With r2SCAN meta-GGA, we obtain for AgF (P6_3/mmc) a ρ of 7.43 g/cc, a formation energy with respect to competing phases of -31 meV atom⁻¹ and a cohesion energy of 3.03 eV per atom. In the lab, AgF (Fm-3m) shows a density of 7.076 g/cm³ (293 K) and a cohesive energy of 571 kJ/mol (heats of formation).

With r2SCAN meta-GGA, we obtain for TaNiB (Cmcm) a calculated energy gap of 0.00 eV.

With r²SCAN+U, we obtain for LiCdCrF6 (P-31c) a ρ of 4.43 g/cc and a formation energy with respect to competing phases of -17 meV atom⁻¹.

With a fit to the RPA's screening (on r²SCAN's bands), we obtain for K2HgSnTe4 (I-42m) a screening parameter μ of 1.14 Å⁻¹.